Simulation summary

ZnPtIrCa$_{2}$ in Cm, No. 8 | PET-OMAD-S (machine-learned potential) | highest zone-centre vibration of the computed cell: 241.8 cm⁻¹